## tetragonal scheelite NaO$_{4}$I
GLLB-SC results
remark: doubtful
hole effective mass (harmonic mean over directions): 5.905 m_0